Computed values

formula	system	method	remark	result
Ga dangling bond (backed by three N) after Cl addition, near the SiO<sub>2</sub>/GaN(1-100) interface	in the GaN, 0.6 Å away from interface 1	HSE	one site in one model; the site was built around H, so may be tight; a lower structure may be missing; the passivant also bonds to other atoms; its depth differs with its charge; not checked against measurements	energy cost of removing the bound Cl as a free atom with the Fermi energy at the valence band edge E<sub>v</sub> of GaN 0.51 eV
DB_Ge (Ge2O back-bond configuration) with added Cl near the Al<sub>2</sub>O<sub>3</sub>/Ge(001) interface	d = 0.2 Å into Ge, interface 2: lower Ge(001)/Al<sub>2</sub>O<sub>3</sub>	HSE	one site in one model; the site was built around H, so may be tight; a lower structure may be missing; not checked against measurements	binding energy E<sub>b</sub> referenced to an isolated Cl atom, positive for a bound state, with the defect charge unchanged at 0 1.86 eV; binding energy E<sub>b</sub> referenced to an isolated Cl atom, positive for a bound state, with the defect charge unchanged at -1 1.12 eV; Cl detachment energy to a free atom (electron chemical potential at the Ge valence band top, positive if bound) 1.50 eV; E<sub>b</sub> vs. free Cl atom (E<sub>F</sub> at Ge midgap, positive if bound) 1.68 eV; E<sub>bind</sub> (isolated Cl atom reference, E<sub>F</sub> = E<sub>CBM</sub>(Ge), > 0 if bound) 1.35 eV
interfacial N dangling bond backed by three Ga, with Cl added, in Si<sub>3</sub>N<sub>4</sub> on the polar faces of Al<sub>0.25</sub>Ga<sub>0.75</sub>N	1.0 Å deep in Al<sub>0.25</sub>Ga<sub>0.75</sub>N, interface 2, N-face (000-1) Al<sub>0.25</sub>Ga<sub>0.75</sub>N/Si<sub>3</sub>N<sub>4</sub>	r²SCAN	one site in one model; the site was built around H, so may be tight; a lower structure may be missing; the passivant doesn't stay bonded at the defect; the defect moves or rebonds away from this site; not checked against measurements	binding energy E<sub>b</sub> referenced to an isolated Cl atom, positive for a bound state, with the defect charge unchanged at -1 -0.11 eV; BE w.r.t. free Cl atom (positive = bound, midgap E<sub>F</sub> in Al<sub>0.25</sub>Ga<sub>0.75</sub>N) 0.14 eV; energy released on binding a free Cl atom with the Fermi level at the bottom of the Al<sub>0.25</sub>Ga<sub>0.75</sub>N conduction band 1.59 eV
missing O atom with Cl added, near the boundary of amorphous HfO<sub>2</sub> on amorphous SiO<sub>2</sub>	within non-crystalline HfO<sub>2</sub>, 5.5 Å from interface no. 1	HSE	one site in one model; includes a wider rearrangement of the stack; its depth differs with its charge; not checked against measurements	dissociation energy for release of a free Cl atom, E<sub>F</sub> = E<sub>CBM</sub> of a-HfO<sub>2</sub> 3.94 eV
O vacancy with added Cl near the interface of amorphous Al<sub>2</sub>O<sub>3</sub> on monolayer MoS<sub>2</sub>	within non-crystalline Al<sub>2</sub>O<sub>3</sub>, 1.5 Å from interface no. 1	HISS	one site in one model; includes a wider rearrangement of the stack; a lower structure may be missing; not checked against measurements	binding energy (positive if bound) relative to a free Cl atom, Fermi level at the VBM of monolayer MoS<sub>2</sub> 1.60 eV; ΔE<sub>b</sub> (positive if bound) vs. a free Cl atom, E<sub>F</sub> = (E<sub>VBM</sub> + E<sub>CBM</sub>)/2 of monolayer MoS<sub>2</sub> 2.68 eV; binding energy relative to a free Cl atom, positive if bound, Fermi level at the conduction-band bottom of 1L MoS<sub>2</sub> 3.75 eV
Cl-decorated •Ge≡Ge_3 center in the near-interface region of a SiO<sub>2</sub>/Ge(001) stack	1.0 Å from interface 2 on the Ge side	HISS	one site in one model; the site was built around H, so may be tight; a lower structure may be missing; not checked against measurements	binding energy E<sub>b</sub> referenced to an isolated Cl atom, positive for a bound state, with the defect charge unchanged at 0 3.15 eV; Cl detachment energy to a free atom (electron chemical potential at the Ge valence band top, positive if bound) 3.15 eV; E<sub>b</sub> vs. free Cl atom (E<sub>F</sub> at Ge midgap, positive if bound) 2.89 eV; E<sub>bind</sub> (isolated Cl atom reference, E<sub>F</sub> = E<sub>CBM</sub>(Ge), > 0 if bound) 2.42 eV
an N vacancy with added Cl near the interface of Al2O3 on Al0.25Ga0.75N(0001)	1.5 Å into the Al0.25Ga0.75N from interface 1, the Ga face, (0001), of Al0.25Ga0.75N against Al2O3	HISS	one site in one model; the defect moves or rebonds away from this site; not checked against measurements	binding energy E<sub>b</sub> referenced to an isolated Cl atom, positive for a bound state, with the defect charge unchanged at +2 2.39 eV; binding energy E<sub>b</sub> referenced to an isolated Cl atom, positive for a bound state, with the defect charge unchanged at +1 0.39 eV; BE w.r.t. free Cl atom (positive = bound, midgap E<sub>F</sub> in Al<sub>0.25</sub>Ga<sub>0.75</sub>N) 2.15 eV
Ge DB (O_3 back-bonds) with added Cl near the GeO<sub>2</sub>/Ge(001) interface	within non-crystalline GeO<sub>2</sub>, 3.6 Å from interface no. 2	HISS	one site in one model; a nearby site is lower; a lower state of another sort isn't counted; the site was built around H, so may be tight; a lower structure may be missing; not checked against measurements	binding energy E<sub>b</sub> referenced to an isolated Cl atom, positive for a bound state, with the defect charge unchanged at 0 3.54 eV; E<sub>b</sub> vs. free Cl atom (E<sub>F</sub> at Ge midgap, positive if bound) 3.54 eV